First-principles data

When gaseous Ni(guan)2 (guan: N,N'-diisopropyl-2-dimethylamidoguanidinato) is calculated with PBE0-D3(BJ) (remark: a ground state's spin is unsure), the relative energy of the triplet state (singlet = 0) is 12.6 kJ/mol.
We ran ωB97M(2)//PBE0-D3(BJ) on gaseous HfH2 and found that its relative energy of the triplet state (singlet = 0) is 20.9 kJ/mol.